First-principles data

[DFT (LDA)] Si2TiO6 (space group P-3m1): computed band gap = 0.79 eV
[DFT-PBE] In8N5P3 (space group P3m1), -3% (0001) biaxial strain: total energy per atom referenced to zero strain = 18.65 meV per atom, average in-plane stress (σ_xx + σ_yy)/2 (tensile > 0) = -5.223 GPa